crystal	symmetry	system	functional	result
orthorhombic PtPdGe₂	Pmc2₁	(010) slab, 12.5 Å thick	PBE	density of states within about 0.2 eV of the Fermi level 0.501 states/eV per atom
cubic CsO4Cl	F-43m	(001) surface, 16.2 Å film	PBE	electron affinity 1.76 eV